DFT results

compound; space group; case; expt.; theory; remark; result
monoclinic Al1 Au1 Ca1 Mg1; C2/m, No. 12; (110) surface, d_slab = 8.1 Å; -; TASK; -; electronic DOS in a window of about ±0.2 eV centered on the Fermi energy 0.563 states/eV per atom
tetragonal Hf5 Te4; I4/m, No. 87; (110) surface, d_slab = 15.0 Å; -; r²SCAN; -; surface energy σ 0.54 J/m^2
rock-salt KCl; Fm-3m, No. 225; neutral vacancy on the chlorine sublattice (V_{Cl}), calculated in a cell of 32 atoms; undoped KCl (rock salt, Fm-3m): band gap = 8.7 eV (mostly low-temperature values); mBJ; -; "theoretical maximum gap around the Fermi energy 4.204 eV; theoretical occupied-unoccupied gap 3.923 eV"
monoclinic C4 O3 Zr8; C2/m, No. 12; boron incorporated on the carbon sublattice (B_{C}) (site 3 of 3), substitution level 1/8; -; HSE; -; electronic DOS in a window of about ±0.4 eV centered on the Fermi energy 0.251 states/eV per atom
cubic double perovskite Sr2AlNbO6; -; arsenic incorporated on the niobium sublattice (As_{Nb}), substitution level 1/4; -; r²SCAN; -; "unit-cell parameter a 7.734 Å; average distance from the dopant site to its 6 nearest neighbors 1.859 Å; per-atom volume change ΔV/V_0 -2.025 %"
monoclinic In3 Pt2 Y2; C2/m, No. 12; (001) surface, d_slab = 6.8 Å; -; PET-MAD-S 1.6 (machine-learned potential); -; surface energy σ 1.14 J/m^2
trigonal C1 Mn6 N2; P-31m, No. 162; neutral hydrogen in an interstitial position (H_{i}), 27-site supercell, all Δμ = 0 relative to the elemental phases; -; LDA; doubtful: it includes the strain energy of another functional's geometry; formation energy -0.35 eV
triclinic Ge4 Si1 Sn1; P1, No. 1; neutral vacancy on the tin sublattice (V_{Sn}) (next to 4 Ge), calculated in a cell of 24 atoms; -; r²SCAN; -; "mean outward relaxation of the nearest neighbours around the defect -0.170 Å; largest displacement of a host atom 0.434 Å"
trigonal Hf3 Se9 Te1 Ti2; P3m1, No. 156; -; -; r²SCAN+D3(BJ); -; electronic DOS in a window of about ±0.4 eV centered on the Fermi energy 0.210 states/eV per atom
tetragonal Al1 Mn1 Si1; I4mm, No. 107; -; -; vdW-DF-C09; doubtful: it includes the strain energy of another functional's geometry; formation energy -0.43 eV atom⁻¹
3R delafossite YCuO2; -; rhodium incorporated on the copper sublattice (Rh_{Cu}), substitution level 1/7; -; r²SCAN+rVV10; -; "total magnetic moment per cell 2 μ_B; highest spin magnetic moment among all atomic sites 1.377 μ_B"
monoclinic Al2 In1 N7 Sc4; Cm, No. 8; neutral vacancy on the scandium sublattice (V_{Sc}) (site 4 of 4), calculated in a cell of 42 atoms; -; WC; doubtful; total magnetic moment per cell 0.913 μ_B